Computed values

Crystal, Space group, Case, Functional, Remark, Result
Mn2CoN, P-6m2, -, r²SCAN, "doubtful: the run may have ended in a false, metastable or unconverged electronic or spin state", volume per atom 9.4 Å³/atom
HfTi2SrO6, "P4/mmm, tetragonal", at 4 GPa, r²SCAN, -, unit-cell parameter a 3.853 angstrom; length of lattice vector c 7.605 angstrom; density 6.734 g/cc; avg. NN distance rNN 2.050 angstrom; min. Sr–1NN distance 2.725 angstrom; maximum first-shell Sr–neighbour separation r_max 2.885 angstrom